Simulation summary

We ran r2SCAN+rVV10 on SnHf2S2Se4 [P3m1, trigonal] (using the SnPt2S2Se4 cell parameters) and found that its calculated smallest direct gap is 1.313 eV.
When CdMg7S6Se2 [P3m1] (+2% biaxial strain in the (0001) plane) is calculated with HSE06 hybrid DFT, the calculated smallest direct gap is 3.409 eV, the hole mass (harmonic mean over directions) is 0.723 m_e, the energy relative to the unstrained cell is 5.831 meV/atom and the mean in-plane stress, positive in tension is 1.986 GPa.